DFT results

compound & space group & system & method & result & observed \\
\hline
Ti2GaSi & P63/mmc, hexagonal & - & DFT-PBE & enthalpy of formation -0.31 eV atom⁻¹ & - \\
Y2In2AlN5 & Imm2, orthorhombic & at 6 GPa & PET-MAD-S 1.6 (machine-learned potential) & V/N 12.2 Å^3/atom & - \\
ZnTiCSe & R3m, rhombohedral & - & SevenNet-l3i5 (machine-learned potential) & V/N 19.1 Å^3/atom & - \\
ordered TaMoGe1.5Si2.5 & Amm2, orthorhombic & - & optB88-vdW & V/N 15.2 Å^3/atom & - \\
bismuth sulfobromide & - & 2D sheet, +1.5% biaxial strain in its plane & DFT-PBEsol & CBM depth below vacuum 5.23 eV & - \\
KInClBr & P4mm & - & DFT-HSE06 & computed min. direct gap 3.713 eV & - \\
rhombohedral bismuth & R-3m, rhombohedral & +3% uniaxial strain along [1-100] & DFT-r2SCAN & computed band-gap energy 0.00 eV & unstrained Bi (R-3m): smallest direct gap 0.01 eV (semimetal, gap at L point, approximate) \\
Sn2ZrS5Se & P3m1, trigonal & - & PBE+D3(BJ) & electron effective mass m* 0.62 m₀ & - \\